Computed values

Within DFT (LDA), ordered Ba0.5Sr0.5Co2O3 (C2/m) (remark: doubtful: it includes the strain energy of another functional's geometry) is found to have a ΔE_mix vs. Cmmm SrCo2O3 and Cmmm BaCo2O3 of 16.18 meV atom⁻¹.